Calculated properties

## Ag2ZnGeTe4 (I-4), (103) surface
r2SCAN+rVV10 results
surface energy γ: 0.47 J/m^2

## Cu2YLiP2 (P-3m1, trigonal)
phonons alone in r2SCAN, at 300 K results
electron MFP at 300 K (r²SCAN, incl. SOC correction if any): 24.6 nm
resistivity due to phonon scattering at 300 K, calculated with the r2SCAN functional and any correction for spin-orbit interaction: 40.08 micro-ohm cm

## SmO2H2Cl (Pnma, orthorhombic)
HSE06+D3 results
remark: 4f levels left out
calculated E_g (direct): 6.22 eV

## La4As3S (Cmmm)
r²SCAN results
net magnetization: 0.00 μ_B/atom

## Ga4NiY (Cmcm, orthorhombic)
r2SCAN, from the Fermi surface results
directionally averaged Drude plasma energy: 4.78 eV

## Sn2Y (Cmcm, orthorhombic), (021)-oriented surface
r²SCAN results
vacuum work function: 4.35 eV

## FeCo4 (I4/m)
r²SCAN results
ρ: 8.70 g/cm^3
energy relative to competing phases: 7 meV atom⁻¹
atomisation energy per atom: 4.80 eV atom⁻¹
density of states at the Fermi level: 0.73 per eV per atom

## SnTiO4 (Cmmm, orthorhombic), (010)-oriented surface
r²SCAN results
E_vac − E_VBM: 7.46 eV

## Cu4YP2 (P4_2/mnm, tetragonal)
r²SCAN results
r2SCAN plasma frequency: 4.25 eV
line resistivity at 8 nm linewidth and 300 K (square cross-section, r2SCAN): 32.3 micro-ohm cm
Ziman resistivity ρ_e-ph at T = 77 K: 2.23 micro-ohm cm
Drude mean free time of electrons at 300 K from the r2SCAN functional: 15.8 fs
r2SCAN phonon-limited TCR at 300 K: 0.381 % per K
ρ_max/ρ_min over crystal directions in r2SCAN: 1.21

## PaMg2Rh3 (Cmmm)
r²SCAN results
mean atomic volume: 16.9 A^3/atom

## ZrP2O6F2 (P-3m1), scheme: MBD-FI, parts: layers
HSE06+TS (on r2SCAN+D3's structures) results
HSE06+TS exfoliation energy: 18.7 meV/Å^2

## BeHg3S4 (I-42m, tetragonal)
r²SCAN results
electron-phonon coupling strength calculated with r2SCAN at a hole concentration of 0.05 per atom: 0.286
r2SCAN logarithmically averaged phonon energy ħω_log at a doping of 0.05 holes per atom: 11.2 meV
r2SCAN superconducting transition temperature from anisotropic theory with 0.05 holes per atom: 0.0 K
r2SCAN superconducting transition temperature at a doping of 0.05 holes per atom: 0.0 K

## MgRh3H (Pm-3m)
r²SCAN results
modulus of rigidity: 90 GPa
E: 233 GPa

## Ba7Nb4MoO20 (P3m1)
r2SCAN+rVV10 results
net magnetization: 0.00 μ_B/atom

## Y5SbTe4 (I4/mmm, tetragonal)
r2SCAN+rVV10 results
signed spin polarisation of the current (majority +, minority −): 0.00 %
rms Fermi velocity: 5.84 10⁵ m/s
ω_p,min over all directions: 1.92 eV
resistivity–mean free path product: 21.9 10⁻¹⁶ Ω m²
minimum ρλ over the transport axes: 16.4 10⁻¹⁶ Ω m²
ρλ figure of merit along the least favorable axis: 68.0 10⁻¹⁶ Ω m²

## CoO2 (C2/m, monoclinic)
r2SCAN+U results
bulk modulus B: 130 GPa

## Ni2CdTeO6 (R3, rhombohedral), gap: HSE06, wavelength: 589, thickness: 500
r2SCAN+U with independent particles and HSE06's gap, at 589 nm results
index of refraction at λ = 589 nm (if hν is below the direct bandgap): 2.095
birefringence Δn at 589 nm for a photon energy below the direct gap: 0.022

## Ni3Hf3Sb4 (I-43d, cubic)
r2SCAN+rVV10 results
net magnetization: 0.00 μ_B/atom

## Sn4RhNi (I422, tetragonal)
r²SCAN results
ρ: 9.18 g/cm^3
energy relative to competing phases: 80 meV atom⁻¹
atomisation energy per atom: 4.05 eV atom⁻¹
density of states at the Fermi level: 0.33 per eV per atom

## Fe3Mn2Ge (I4_1/amd, tetragonal)
r²SCAN results
mean atomic volume: 12.7 A^3/atom

## Zr4AlN2 (P63/mmc)
GGA-PBEsol results
ρ: 6.20 g/cm^3
energy relative to competing phases: 67 meV atom⁻¹
density of states at the Fermi level: 0.62 per eV per atom

## Ruddlesden-Popper ZrBa2O4
ensemble Monte Carlo (on r2SCAN's valleys corrected by HSE06) results
remark: still rising where the simulation ends
maximum electron drift velocity (T = 600 K): 0.735 10⁷ cm/s

## Pm2Se3 (Pnma, orthorhombic)
Boltzmann equation in the hybrid HSE06 results
ratio of coherences' conductivity κ_C to total lattice thermal conductivity at 300 K (Boltzmann equation, HSE06): 9.38 %
κ_lat anisotropy (most conductive over least conductive direction) at T = 300 K in HSE06: 1.61
lowest principal lattice thermal conductivity κ_lat at T = 300 K with the HSE06 hybrid functional: 1.78 W/mK
average frequency-normalised phonon broadening at 300 K at the HSE06 level: 1.3 %
mean phonon thermal conductivity at 300 K from Boltzmann transport with the HSE06 hybrid functional: 2.15 W/mK

## Ti8C5 (R-3m, rhombohedral)
r²SCAN results
room-temperature resistivity: 43.5 micro-ohm cm

## LuNiGa2 (Cmcm)
r²SCAN results
ΔE_f: -0.68 eV atom⁻¹

## Ca3CdO4 (Pmmn), (001) surface
r²SCAN results
surface energy γ: 0.84 J/m^2

## LaHg2 (P6/mmm), (10-12) surface
r²SCAN results
surface energy γ: 0.80 J/m^2

## Ag2ZnSiTeS3 (Cm), temperature: 300
HSE results
BTE-predicted c-direction phonon thermal conductivity κ_ph at 300 K in HSE06: 0.85 W/mK

## HoCe6O12 (R-3, rhombohedral)
HSE results
remark: 4f levels left out
calculated E_g (direct): 0.18 eV

## Mg3CdSe4 (Pmn21)
r²SCAN results
modulus of rigidity: 17 GPa
E: 45 GPa

## Al2Ti4CO (P-3m1, trigonal)
isotropic Eliashberg theory in r2SCAN results
isotropic Migdal–Eliashberg critical temperature: 0.2 K

## Mo3Mg2O8 (P6_3mc, hexagonal), (11-20)-oriented surface
r2SCAN+U results
surface energy γ: 1.49 J/m^2